First-principles data

Au<sub>7</sub>In<sub>6</sub>Sb<sub>2</sub> [P-3m1] by r2SCAN meta-GGA => lattice constant a 4.581 Å, lattice constant c 19.19 Å, density 11.01 g/cm³, mean distance to the nearest neighbour 2.805 Å, shortest distance between two atoms 2.750 Å